Computed values

| formula | symmetry | system | functional | result |
|---|---|---|---|---|
| Y2Rh3Si | #166 | point defect B_i (q = 0), supercell size: 24 atoms | HSE06 | DOS within ~0.4 eV of EF 0.344 states/eV per atom |
| Sr6NbO8 | #225 | - | HISS | DOS within ~0.4 eV of EF 0.414 states/eV per atom |
| AgCu2I4 | #111 | point defect Cd_Cu, 1 in every 8 substituted | GGA-PBEsol | DOS within ~0.4 eV of EF 0.636 states/eV per atom |
| KLaTa2O6 | Fm-3m | Ca substituting for K, 1 in 4 | r²SCAN+rVV10+SOC | DOS within ~0.4 eV of EF 0.289 states/eV per atom |
| Zr4NiGe | #97 | - | r²SCAN | DOS within ~0.4 eV of EF 1.049 states/eV per atom |
| Pd2Te3 | #12 | - | OFR2 | DOS within ~0.4 eV of EF 0.422 states/eV per atom |
| Ir4Cu3O12 | #204 | point defect Mn_Ir, 1 in every 8 substituted | GGA-PBEsol | DOS within ~0.4 eV of EF 0.677 states/eV per atom; spin polarisation near the Fermi level 8.67 %; largest on-site spin moment 2.421 Bohr magnetons |
| YAu4 | #12 | point defect Ag_Au, 1 in every 24 substituted | optB88-vdW | DOS within ~0.4 eV of EF 0.283 states/eV per atom |
| Pd2Sb | Cc | As substituting for Sb (9-fold site), 1 in 12 | GGA-PBEsol | DOS within ~0.4 eV of EF 0.291 states/eV per atom |
| LaRu2GeN | Cmcm | - | GGA-PBEsol | DOS within ~0.4 eV of EF 0.519 states/eV per atom |
| Sn5TeSe5 | #2 | point defect Se_Sn (q = 0) (site 1 of 3), supercell size: 33 atoms | GGA-PBEsol | DOS within ~0.4 eV of EF 0.405 states/eV per atom |
| Ca3Ni4Si4N3 | #139 | point defect Al_Si (site 1 of 2), doped with 25% aluminum | r²SCAN+rVV10 | DOS within ~0.4 eV of EF 0.257 states/eV per atom |